DFT results

Formula, System, Method, Remark, Result
(110) surface of silicon with every outermost atom terminated by a single hydrogen atom, "etch step (*Si)(*SiH)2Si(OH) + H2O(g) → (*Si)(*SiH)Si(OH)2 + *SiH2 (H2O breaking the Si-Si chain bond), 1.25 nm² cell", transition-state theory on rev-vdW-DF2//r²SCAN+rVV10, r2SCAN+rVV10 missed its lab check on barriers, "log10 of the rate of crossing the barrier in s⁻¹ (from the gas at 1 Torr, per free site, 25 °C) -25.8; log10 of the rate of crossing the barrier in s⁻¹ (from the gas at 1 Torr, per free site, 250 °C) -13.8; log10 of the rate of crossing the barrier in s⁻¹ (from the gas at 1 Torr, per free site, 600 °C) -7.3; log10 of the rate constant of crossing the barrier in s⁻¹ (from the adsorbed state, 25 °C) -21.3; log10 of the rate constant of crossing the barrier in s⁻¹ (from the adsorbed state, 250 °C) -7.5; log10 of the rate constant of crossing the barrier in s⁻¹ (from the adsorbed state, 600 °C) -0.1"
hydroxylated α-quartz SiO₂(0001) with 9.7 geminal silanols per nm², "etch step (*O)SiF3 + H2O(g) → *OH + SiF3(OH)(g) (H2O breaking the last Si-O back bond; once the site has reacted with 1 HF), 1.44 nm² cell", transition-state theory on rev-vdW-DF2//r²SCAN+rVV10, r2SCAN+rVV10 missed its lab check on barriers, "log10 of the rate of crossing the barrier in s⁻¹ (from the gas at 1 Torr, per free site, 25 °C) -13.1; log10 of the rate of crossing the barrier in s⁻¹ (from the gas at 1 Torr, per free site, 250 °C) -7.1; log10 of the rate of crossing the barrier in s⁻¹ (from the gas at 1 Torr, per free site, 600 °C) -3.8; log10 of the rate constant of crossing the barrier in s⁻¹ (from the adsorbed state, 25 °C) -6.5; log10 of the rate constant of crossing the barrier in s⁻¹ (from the adsorbed state, 250 °C) 1.9; log10 of the rate constant of crossing the barrier in s⁻¹ (from the adsorbed state, 600 °C) 6.4"
"bare germanium (001) wafer surface, 2×1 reconstructed", "reaction SiH4(g) → SiH3* + H* (dissociative adsorption) at the two atoms of one dimer (bare Ge and bare Ge), 2.56 nm² cell", transition-state theory on rev-vdW-DF2//r²SCAN+rVV10, r2SCAN+rVV10 missed its lab check on barriers, "log10 of the rate of crossing the barrier in s⁻¹ (from the gas at 1 Torr, per free site, 300 °C) -0.6; log10 of the rate of crossing the barrier in s⁻¹ (from the gas at 1 Torr, per free site, 400 °C) 0.0; log10 of the rate of crossing the barrier in s⁻¹ (from the gas at 1 Torr, per free site, 500 °C) 0.4; log10 of the rate constant of crossing the barrier in s⁻¹ (from the adsorbed state, 300 °C) 6.6; log10 of the rate constant of crossing the barrier in s⁻¹ (from the adsorbed state, 400 °C) 7.4; log10 of the rate constant of crossing the barrier in s⁻¹ (from the adsorbed state, 500 °C) 8.0"
clean Si(001)-2×1 with a single Sb atom at the nearest non-bonded equivalent surface site, "reaction GeH4(g) → GeH3* + H* (dissociative adsorption) at the two atoms of one dimer (bare Si and bare Si), 2.36 nm² cell", transition-state theory on r²SCAN+rVV10, this method missed its lab check on barriers, "log10 of the rate of crossing the barrier in s⁻¹ (from the gas at 1 Torr, per free site, 400 °C) 3.0; log10 of the rate of crossing the barrier in s⁻¹ (from the gas at 1 Torr, per free site, 600 °C) 3.0; log10 of the rate of crossing the barrier in s⁻¹ (from the gas at 1 Torr, per free site, 800 °C) 3.1; log10 of the rate of crossing the barrier in s⁻¹ (from the gas at 1 Torr, per free site, 1000 °C) 3.1; log10 of the rate constant of crossing the barrier in s⁻¹ (from the adsorbed state, 400 °C) 9.8; log10 of the rate constant of crossing the barrier in s⁻¹ (from the adsorbed state, 600 °C) 10.3"
Si(001)-2x1:H, "reaction SnH4(g) + H* → SnH3* + H2(g) (exchange with a surface group; the two bonds swap partners) at a surface Ge atom next to Ge, 2.36 nm² cell", transition-state theory on rev-vdW-DF2//r²SCAN+rVV10, not checked against measurements, "log10 of the rate of crossing the barrier in s⁻¹ (from the gas at 1 Torr, per free site, 400 °C) -7.9; log10 of the rate of crossing the barrier in s⁻¹ (from the gas at 1 Torr, per free site, 600 °C) -5.3; log10 of the rate of crossing the barrier in s⁻¹ (from the gas at 1 Torr, per free site, 800 °C) -3.6; log10 of the rate of crossing the barrier in s⁻¹ (from the gas at 1 Torr, per free site, 1000 °C) -2.5; log10 of the rate constant of crossing the barrier in s⁻¹ (from the adsorbed state, 400 °C) 0.4"
"Si₃N₄ (amorphous, surface F: 4.3 nm⁻², surface NH: 4.3 nm⁻²)", "etch step (*N)SiF3 + H(g) → *NH + SiF3(g) (H• breaking the last Si-N back bond, from the N side; once the site has reacted with 2 HF), at a site with one Si that starts bonded to F at 1.57, F at 1.58, F at 1.58 and N at 1.67 Å, whose 1.67 Å bond breaks, 1.16 nm² cell", transition-state theory on RPBE//r²SCAN+rVV10, "r2SCAN+rVV10 missed its lab check on barriers; a lower path may exist; its edge-sharing tetrahedra may be unusually reactive; one patch of a glass that a learned potential made; one site of one small amorphous model; semilocal DFT tends to lower or remove radicals' barriers; the surface is metastable, as it has a lower form", "log10 of the rate of crossing the barrier in s⁻¹ (from the gas at 1 Torr, per free site, 25 °C) -15.2; log10 of the rate of crossing the barrier in s⁻¹ (from the gas at 1 Torr, per free site, 250 °C) -6.5; log10 of the rate of crossing the barrier in s⁻¹ (from the gas at 1 Torr, per free site, 600 °C) -1.9"
clean Si(001)-2×1 with a single C atom at the nearest non-bonded equivalent surface site, "reaction PH3(g) → PH2* + H* (dissociative adsorption) at the two atoms of one dimer (bare Si and bare Si), 2.36 nm² cell", transition-state theory on HSE06-D3(BJ)//r²SCAN+rVV10, r2SCAN+rVV10 missed its lab check on barriers, "log10 of the rate of crossing the barrier in s⁻¹ (from the gas at 1 Torr, per free site, 1000 °C) 4.7; log10 of the rate constant of crossing the barrier in s⁻¹ (from the adsorbed state, 400 °C) 7.4; log10 of the rate constant of crossing the barrier in s⁻¹ (from the adsorbed state, 600 °C) 8.5; log10 of the rate constant of crossing the barrier in s⁻¹ (from the adsorbed state, 800 °C) 9.3; log10 of the rate constant of crossing the barrier in s⁻¹ (from the adsorbed state, 1000 °C) 9.8"